DFT results

MgZn4S5 (space group R3m) by DFT-LDA => lattice parameter a 3.786 angstrom, length of lattice vector c 46.57 angstrom, crystallographic density D$_x$ 3.844 g/cm3, mean NN distance 2.305 angstrom, shortest bond length from S to its first coordination sphere 2.295 angstrom, longest S–neighbour distance in the first coordination sphere 2.428 angstrom